Simulation summary

Within harmonic transition-state theory on RPBE//rev-vdW-DF2, the reaction C2H5* → CH3CH* + H* on Mo/Si-terminated tetragonal MoSi2(110) is found to have a log₁₀ of the forward rate constant k_f (s⁻¹) at 200 °C of 8.0, a log₁₀ of the forward rate constant k_f (s⁻¹) at 300 °C of 8.9, a log₁₀ of the forward rate constant k_f (s⁻¹) at 400 °C of 9.5 and a log₁₀(k_−1/s⁻¹), reverse step, per site with θ = 1 for each reacting adsorbate, T = 300 °C of 7.9.
Cl substituting for Cu at the coincidence interface of Al-terminated θ-CuAl2(001) with Ti(0001) (1.08 nm² of interface per solute atom, supercell with 3:15 surface cells, rotation angle 15°, in-plane strains in Ti of 0.1% and -3.6%) was studied in r2SCAN meta-GGA (remark: not checked against measurements; an idealized interface, with no sites tried inside the Ti; the partner has distorted; the host has moments that may be an artifact; the interface was relaxed in a higher electronic state; the conductor would break within itself first), where its substitutional-solute segregation energy to the CuAl₂ fracture surface from bulk CuAl₂ (negative for favorable segregation) equals -3.13 eV.
Within rev-vdW-DF2, SiCl(CH₃)₂* → Si(CH₃)₂* + Cl* on Cu(111) is found to have a stretched Si-Cl bond length in the TS geometry (bond breaking) of 2.94 Å, a ν‡ (magnitude of the imaginary frequency, fixed slab) of 56 cm⁻¹, a net Bader charge of the adsorbate at the transition state of -0.19 e and a zero-point energy contribution to the forward activation barrier of -0.04 eV.
Within r²SCAN+rVV10, Ca₄Ti₃O₁₀ in the Ruddlesden-Popper structure (stress-free P21/c structure, axes of the undistorted Ruddlesden-Popper cell, a ≤ b) (remark: not checked against measurements; the Ruddlesden-Popper cell can't hold tilts that may lower it) is found to have a mean bridging-anion bond angle between neighbouring octahedra of 155.8 degrees and a largest cell-angle deviation Δθ_max from 90° of 0.5 degrees.